Simulation summary

Crystal & Theory & Remark & Harmonic free energy of adsorption at 10 Pa and 200 °C [eV] & Harmonic free energy of adsorption at 10 Pa and 300 °C [eV] & Harmonic free energy of adsorption at 10 Pa and 400 °C [eV] \\
\hline
HCOOH adsorbate on Mo(110) & rev-vdW-DF2 & this method missed its lab check on binding energies & -0.37 & -0.10 & 0.17 \\
AlHCl2 adsorbate on Ru(0001) & rev-vdW-DF2 & this method missed its lab check on binding energies & -1.66 & -1.41 & -1.16 \\